Calculated properties

DFT (r2SCAN) gives Rh$_{2}$ZnTe$_{2}$ in P3m1 a net moment of 0.00 μB/atom.
DFT (r2SCAN) gives InNiDy in P$\bar{6}$2m (remark: 4f moments left out) a net moment of 0.00 μB/atom.
DFT (PBE) predicts that Ac$_{3}$Ba in Pm$\bar{3}$m has a net moment of 0.00 μB/atom.
DFT (r2SCAN) predicts that SrAlGeH in P3m1 has a net moment of 0.00 μB/atom.
DFT (r2SCAN) gives Pd$_{2}$HfCa in P4/mmm a net moment of 0.00 μB/atom.
r²SCAN+rVV10 gives Fe$_{2}$CuS$_{6}$ in Pmn2$_{1}$ a net moment of 0.00 μB/atom.
DFT (r2SCAN) gives Ni$_{4}$ThAc in P4/nmm a net moment of 0.00 μB/atom.
rev-vdW-DF2 gives AgTl$_{2}$PS$_{4}$ in C222 a net moment of 0.00 μB/atom.
DFT (r2SCAN) gives Na2(BH4)Cl in P-4m2 a net moment of 0.00 μB/atom.
r²SCAN+rVV10 gives LiBC$_{3}$ in Pmm2 a net moment of 0.00 μB/atom.
hybrid DFT (HSE06) predicts that BeZn$_{2}$Te$_{3}$ in Imm2 has a net moment of 0.00 μB/atom.
DFT (r2SCAN) predicts that Na2SrCuH5 in I4/mcm has a net moment of 0.00 μB/atom.